Calculations on the (010) face of Cd2HgS2Se (space group Imm2) (6.3 Å slab) with DFT-r2SCAN yield an ionization energy of 5.8 eV.
Calculations on a (100)-oriented film of CaVO3 (approximately 8 Å thick) with DFT-HSE06 (remark: doubtful) yield a calculated band gap of 0.8 eV.
With DFT-r2SCAN, we obtain for InAl3P3Sb (space group Cm) a volume of 24 Å³/atom.
Calculations on the (11-20) face of ordered Ta1.5Nb0.5CN (space group P-6m2) (4.5 Å slab) with DFT-r2SCAN yield a work function of 4.2 eV.